Computed values

[HSE06 on r2SCAN geometries] amorphous In-Ga oxide (In:Ga = 2:1), In atom (bonded to 5 O at 2.08 to 2.24 Å), defect-free, quenched sample 3 (remark: such values missed their lab check, which had only other elements; a learned potential made the glass): QCC C_Q for In-115 = 160 MHz
[HSE06 on r2SCAN geometries] a-InZnO (In:Zn = 2:1), In atom (bonded to 6 O; 2.58 Å from the defect) at interstitial H (charge -1; as a hydroxyl; nearest metals In at 2.4 Å, In at 2.6 Å, Zn at 2.7 Å, Zn at 2.7 Å and In at 2.8 Å) (remark: such values missed their lab check, which had only other elements; a learned potential made the glass; it may ionize in a larger cell; metals trap two of the electrons, and in HSE06 such forms are almost never as stable as charge +1): QCC C_Q for In-115 = 158 MHz
[LAK on r2SCAN geometries] a-InZnO (In:Zn = 5:1), In atom (bonded to 5 O and 1 H; to 6 O without the defect; 1.90 Å from the defect) at an O vacancy holding one H (charge +1; as H on metal; the missing O was bonded to 2 In and 1 Zn; nearest metals Zn at 1.9 Å, In at 2.2 Å, In at 2.6 Å, Zn at 2.7 Å and In at 3.3 Å) (remark: such values missed their lab check, which had only other elements; a learned potential made the glass; includes a lasting rearrangement of the glass): QCC C_Q for In-115 = -186 MHz
[DFT-r2SCAN] amorphous In-Ga oxide (In:Ga = 3:1), In atom (bonded to 5 O and 1 H; to 5 O without the defect; 2.31 Å from the defect) at an O vacancy with one H 2.6 Å away (charge -1; as H on metal; the missing O was bonded to 3 In; the metals nearest to the vacant site are In at 1.6 Å, In at 2.2 Å, In at 2.5 Å, In at 2.8 Å and Ga at 3.0 Å) (remark: such values missed their lab check, which had only other elements; a learned potential made the glass; it may ionize in a larger cell; metals trap two of the electrons, and in HSE06 such forms are almost never as stable as charge +1): QCC C_Q for In-115 = 297 MHz, asymmetry η_Q of the quadrupole coupling tensor = 0.75